Calculated properties

NbAu$_5$ (space group Cmmm), -1.6% uniaxial deformation along [001] by PBEsol -> density of states within about 0.2 eV of the Fermi level 0.848 states/eV per atom, energy relative to the unstrained cell 0.588 meV/atom, uniaxial stress, positive in tension -0.853 GPa
Ti4Cr (space group I4/m) by SevenNet-l3i5 (machine-learned potential) -> formation energy -0.03 eV/atom
Ba$_3$Sc$_4$O$_9$ (space group R$\bar{3}$), +3% (11$\bar{2}$0) biaxial strain by PET-MAD-S 1.6 (machine-learned potential) -> volume 15.0 Å³/atom
Si$_3$GeC$_6$ (space group Cm), +1.5% (100) biaxial strain by HSE06 -> lowest optical phonon at the zone centre (negative if imaginary) 172.9 cm⁻¹
AgCu2AsSe4 (space group I-42m) by PET-MAD-S 1.6 (machine-learned potential) (remark: without LO-TO splitting) -> highest zone-center phonon 229 cm-1
Ca$_4$Po$_3$Te (space group Pm$\bar{3}$m), +2.4% (001) biaxial strain by PBEsol -> static dielectric constant 14.8
LaBiRuAlO$_6$ (space group R3), P = 6 GPa by SevenNet-0 (machine-learned potential) -> volume 11.6 Å³/atom
SnPbGe$_4$ (space group Imm2) by HSE06 -> bulk modulus 53 GPa
Al$_3$B$_3$As$_4$Sb$_2$ (space group P3m1) by LDA (remark: doubtful: it includes the strain energy of another functional's geometry) -> formation energy 0.13 eV/atom
BiSbO$_3$ (space group Pna2$_1$) by r2SCAN+D4 (remark: doubtful: it includes the strain energy of another functional's geometry) -> formation energy -1.39 eV/atom
CaSnO$_3$ (space group R$\bar{3}$) by PBEsol (remark: without LO-TO splitting) -> highest zone-center phonon 601 cm-1
ScIn$_5$N$_6$ (space group P3m1) by TPSS -> theoretical smallest direct gap 0.245 eV
NiAs-type AuSn, +0.5% uniaxial deformation along [0001] by r2SCAN (remark: without LO-TO splitting) -> highest zone-center phonon 153 cm-1
GeSe (space group I4/mmm), P = 2 GPa by optB88-vdW -> theoretical band gap 0.00 eV [measured: GeSe (orthorhombic) at ambient pressure: band gap = 1.2 eV (approximate value)]
AgAuSe2 (space group C2/m), on the lattice of AgAuS2 by vdW-DF3-opt1 -> theoretical band gap 0.00 eV
Mg$_2$Hg$_3$STe$_4$ (space group R3m) by vdW-DF-cx -> formation energy -0.43 eV/atom
KCaSb (space group P6$_3$/mmc) by PBEsol (remark: without LO-TO splitting) -> highest zone-center phonon 175 cm-1
InGa$_2$N$_3$ (space group I$\bar{4}$m2), +1.5% uniaxial deformation along [001] by r2SCAN -> lattice constant a 3.272 Å, lattice constant c 14.33 Å, density 6.414 g/cm³, mean distance to the nearest neighbour 1.998 Å, shortest distance from N to its first shell of neighbours 1.968 Å, longest distance from N to its first shell of neighbours 2.142 Å
NaTbO$_2$ (space group I4$_1$/amd), -0.5% (001) biaxial strain by PBEsol+SOC -> magnetic moment 1.48 μB/atom
Ba$_2$Rh (space group P6$_3$mc) by r2SCAN -> resistivity at 300 K 67.2 μΩ cm
ZrTa$_3$B$_4$ (space group Pmm2) by HSE06 -> density of states within about 0.2 eV of the Fermi level 0.180 states/eV per atom
KLi$_2$P (space group Pmmn) by r2SCAN (remark: doubtful) -> hole mass (harmonic mean over directions) 0.574 m_e
HfPbGe2O8 (space group P2/m) by AM05 -> theoretical band gap 0.56 eV
CoPdCu$_2$In (space group P3m1) by SCAN (remark: not the ground state) -> density of states within about 0.2 eV of the Fermi level 0.468 states/eV per atom, spin polarisation near the Fermi level -24.14 %, largest spin moment on one atom 1.905 μB